First-principles data

Crystal & Space group & Case & Functional & Remark & Result \\
\hline
amorphous SiO2 with 4.1 OH per nm² & - & reaction O-H* + TaCl5 → O-TaCl4* + HCl at a full inhibitor layer of (dimethylamino)trimethylsilane (bound by SiMe3(NMe2) + H* → SiC3H9* + C2H7N; 2.8 per nm²), less one molecule per cell,, 1.45 nm² cell, gas at 10 Pa & transition-state theory on HSE06-D3(BJ)//r²SCAN+rVV10 & not checked against measurements; one patch of a glass that a learned potential made; the slab has a lower form; with estimated vibrations & log10(net TOF / s⁻¹) at 250 °C, without competing reactions 0.2; log10(net TOF / s⁻¹) at 400 °C, without competing reactions 0.0; log10(net TOF / s⁻¹) at 550 °C, without competing reactions -0.1 \\
Ga vacancy near the interface of Al2O3 on GaN(0001) & - & 6.1 Å into the GaN from interface 1, the Ga face, (0001), of GaN against Al2O3, at a site bonded to 4 N & TASK & one site in one model; the same calculation in HSE06 missed its lab check & 0/-1 CTL relative to the GaN VBM 0.93 eV; -1/-2 CTL relative to the GaN VBM 1.34 eV; -2/-3 CTL relative to the GaN VBM 1.75 eV \\
the reaction CH2OH* → CH2* + OH* on Al/Rh-terminated RhAl(110) & - & - & RPBE//rev-vdW-DF2 & not checked against measurements & energy change of the surface reaction, each species adsorbed on its own -0.21 eV \\
ZB Al0.83Sc0.17N containing 50% gallium (cation basis) & - & stress-free, one quasi-random Ga24Al16Sc8N48 cell & LDA & not checked against measurements & energy relative to the wurtzite-type (B4) structure 42.7 meV per formula unit \\
BN adsorbed on Si-terminated tetragonal WSi2(112) & - & - & optB88-vdW//rev-vdW-DF2 & the same calculation in rev-vdW-DF2 missed its lab check; the surface itself rearranges & formation energy w.r.t. BH3(g) + NH3(g) + H2(g) -0.59 eV \\
amorphous InGaZnO4 of low density (4.75 g/cm³) & - & H atom (neighbours Ga at 1.82 Å (which has 3 O); nearest O at 2.50 and 2.68 Å; H at 0.884 Å) at an O vacancy holding two H (charge +1; as H2; the missing O was bonded to 2 In, 1 Ga and 1 Zn; nearest metals Zn at 2.2 Å, Ga at 2.3 Å, In at 2.6 Å, In at 2.6 Å and Ga at 3.2 Å) & HSE06 on r²SCAN geometries & a learned potential made the glass; this form is never the stable one in HSE06 & spin-up minus spin-down s-electron count in the atomic PAW sphere 0.017 electrons \\
Al3V & I4/mmm & Al vacancy, site of multiplicity 4 and symmetry -4m2, D022 structure & r²SCAN + dilute-defect thermodynamics with r²SCAN vibrations & this method missed its lab check on diffusion in compounds; uses lower magnetic states in which it wasn't relaxed & lg c_d at thermal equilibrium, 400 °C, stoichiometric material, c_d per lattice site -15.7; log10 of the equilibrium defect concentration per lattice site at 400 °C with 0.2 at.% excess Al -18.1; log10 of the equilibrium defect concentration per lattice site at 400 °C with 0.2 at.% excess V -13.9 \\
SiO2 on relaxed Si0.5Ge0.5(001) & - & O atom (bonded to 2 Si at 1.62 to 1.68 Å with an angle of 117°; 3.1 Å from the defect's centre; 0.4 Å into the amorphous SiO2 from the interface) at a Ge dangling bond (backed by two Si and one Ge) (charge 0; spin moment 1 μB; 1.4 Å into the Si0.5Ge0.5 from the interface) in a stack & PBEsol ΔSCF on HSE06 geometries & atoms' shifts narrowly missed their lab check; one small model of the interface; the alloy is an ordered stand-in & oxygen 1s chemical shift excluding final-state screening, referred to the average photoemission line inside the amorphous SiO2 film without the defect -0.14 eV; O 1s binding energy shift arising from final-state effects, relative to the average line inside the amorphous SiO2 in the absence of the defect -1.22 eV \\
neutral Nb atom interacting with a neutral Au atom in vacuum & - & lowest electronic state found, classical scattering by the repulsive part of the potential, by centre-of-mass energy & scalar-relativistic r²SCAN & not checked against measurements & diffusion cross-section Q⁽¹⁾ at E = 100 eV 5.15 Å²; diffusion cross-section Q⁽¹⁾ at E = 300 eV 3.41 Å²; diffusion cross-section Q⁽¹⁾ at E = 1000 eV 2.01 Å²; diffusion cross-section Q⁽¹⁾ at E = 3000 eV 1.12 Å² \\
WC & No. 187 & W vacancy diffusion, self-diffusion, rich limits set by the pure elements or spontaneous vacancies, ignoring other compounds & r²SCAN & this method missed its lab check; diffusion in real samples may be far faster & diffusion activation energy at the equilibrium vacancy concentration under W-rich conditions 10.52 eV; diffusion activation energy at the equilibrium vacancy concentration under C-rich conditions 10.06 eV \\
Cl substituting for Al at the metastable form of the Σ5 (310)[001] symmetric tilt grain boundary in θ-CuAl2 & - & one solute atom per 0.91 nm² & PBEsol & not checked against measurements; a lower structure may exist; the solute relaxes over 1 Å off that site & impurity segregation energy at the most favourable site with respect to a substitutional lattice site in bulk CuAl2 (negative = exothermic) -1.61 eV \\
c-Si & - & interstitial Ti (Ti_i) diffusion, path: the lowest for long-range travel, charge 0 & HSE06 & an unconfirmed saddle; the same calculation in r2SCAN missed its lab check & migration volume ΔV_m = ∂E_m/∂P 10.3 Å3; dE_m/dε for in-plane biaxial strain, (001) plane (ε > 0 in tension, min. over orientations) -97 meV/%; highest slope of migration energy vs. tensile biaxial strain in the (001) plane among hop orientations -43 meV/%; lowest (signed) strain coefficient of the migration energy among orientations, under uniaxial tension along [110] -104 meV/%; largest (most positive) strain coefficient of the migration energy among orientations, under uniaxial tension along [110] 13 meV/% \\
aqueous [VO(C6H5O2)(OH)(H2O)2]⁺ & - & octahedral, singlet, ligand bound by 1 phenolic O and 1 phenolic OH, protonated at coordinated phenolic O; ligand, in any protonation state: catecholate & B3LYP-D4/C-PCM with 12 explicit outer waters & - & number of hydrogen bonds accepted from outer-sphere water molecules 1 \\
gas-phase reaction MoCp2 + Si(NH2)4 → MoH(NHSi(NH2)3)Cp2 & - & second reactant: a molecular model of an amino group; surface modeled: silicon nitride & PW6B95-D3(BJ)//ωB97X-D3(BJ) & not checked against measurements & ΔH‡ (298 K, triplet path, vs. separated reactants) 144.7 kJ mol⁻¹ \\
diamond (C) & - & divacancy, charge 0, spin 1, about C2 symmetry, nucleus: C with 4 C at 1.54 to 1.55 Å, 4.44 Å from the atom with the most spin, mean of 2 alike & HSE06 & the ground state is unsure; may be spin-contaminated & smallest-magnitude principal value of the ¹³C hyperfine tensor 11.4 MHz; ¹³C hyperfine principal value A_2 (intermediate in magnitude) 11.6 MHz; largest-magnitude principal value of the ¹³C hyperfine tensor 17.5 MHz; core-polarization correction to the ¹³C Fermi-contact hyperfine coupling -1.90 MHz \\
isolated W adatom on a pseudomorphic Ta monolayer on Mo(110) & - & - & RPBE & not checked against measurements; the added element's arrangement is assumed & ΔE_hop, easy direction 0.602 eV \\
cyclo[CCCHCHCH]* → CCHCHCHC* on the Al/Co-terminated (110) surface of CoAl & - & - & RPBE//rev-vdW-DF2 & not checked against measurements & energy change of the surface reaction, each species adsorbed on its own -1.21 eV \\
Hf0.5Zr0.5O2 with the monoclinic P21/c structure, Ca acceptors on 3.12% of the cation sublattice, O-site vacancies (1.56%) providing charge compensation & - & stress-free, one quasi-random Zr16Hf15CaO63 cell & PBEsol & not checked against measurements & total energy relative to the ferroelectric orthorhombic phase (Pca21) -49.1 meV per formula unit \\
Hf–O bond cleavage in the hafnium silicate cluster model Hf(OH)3–OSi(OH)3 by HF with H3O⁺ in aqueous solution & - & 3 further explicit waters, etchant at 1 mol/L, its parts already together, a path on which the metal first binds the new group & LC-ωPBE-D3(BJ)/SMD//B3LYP-D4 & this method missed its lab check; includes the metal's uptake of water; the metal may hold too few waters; forms with a further bridge, which can be much lower, were left out & free energy of the product complex with respect to the isolated reactants at 25 °C -93.9 kJ mol⁻¹ \\
wurtzite-structure AlN with 16.7% of its cation sites occupied by Y & - & (0001) film at +1% biaxial strain, one quasi-random Al40Y8N48 cell & LDA & the same calculation in r2SCAN+rVV10 missed its lab check & optical dielectric constant normal to the c-axis 5.08; optical dielectric constant along the c-axis 5.23 \\
an isolated pair of neutral Cu and Cs atoms & - & lowest electronic state found, relative to the separate atoms & scalar-relativistic CCSD(T) & not checked against measurements & interatomic potential energy U(r) at r = 1.4 Å 27.71 eV; interatomic potential energy U(r) at r = 1.5 Å 17.99 eV; interatomic potential energy U(r) at r = 1.6 Å 11.57 eV; interatomic potential energy U(r) at r = 1.8 Å 4.505 eV; interatomic potential energy U(r) at r = 2 Å 1.370 eV; interatomic potential energy U(r) at r = 2.2 Å -0.114 eV \\
bare (111)-oriented iridium surface & - & N atom (bonded to 2 C and Zr, and to Ir of the surface; one of 2 alike) of intact adsorbed Zr(NMe2)4, coverage 0.98 per nm² & RPBE ΔSCF on r²SCAN+rVV10 geometries & not checked against measurements & ΔE_B(N 1s) relative to N bound to 2 C and Zr in TDMAZr vapor, vacuum-referenced by adding the adsorbate-free surface's work function 0.56 eV \\
sphalerite-structure GaN:(Zn,Nb) with 4.17 at.% Zn and 2.08 at.% Nb relative to all cations & - & stress-free, one quasi-random Ga45Zn2NbN48 cell & r²SCAN+rVV10 & - & Ga effective coordination number 4.0; average length of bonds to Ga 1.944 Å; Nb effective coordination number 4.0; average length of bonds to Nb 1.947 Å; Zn effective coordination number 4.0; average length of bonds to Zn 2.014 Å \\
gaseous CoI(CO)⁻ & - & doublet, anion of: carbonyliodocobalt & ωB97X-D3(BJ) & - & Hirshfeld charge on Co -0.18 e; Hirshfeld charge on I -0.47 e; Hirshfeld partial charge on the carbonyl (CO) ligand -0.35 e; Co Hirshfeld spin population 1.30; I Hirshfeld spin population 0.01; integrated spin density on the CO ligand (Hirshfeld partitioning) -0.31 \\